Compound & Space group & Method & Result \\
\hline
Sb$_2$Se$_2$Te & R3m, rhombohedral & r²SCAN+rVV10 & energy of the cheapest swap of two unlike atoms 0.97 eV \\
Ag$_2$F$_5$Hg & C2/c, monoclinic & r2SCAN & formation energy -1.37 eV per atom \\